r2SCAN predicts that the C_Si-F_C complex in 4H-carborundum (4H polytype, charge +3, Cs symmetry, local vibrational mode: the 2nd highest of 2) (remark: may lie within the host's longitudinal optical band) has a ¹²C→¹³C isotope shift of the harmonic frequency for the defect's C atom of -18.8 1/cm.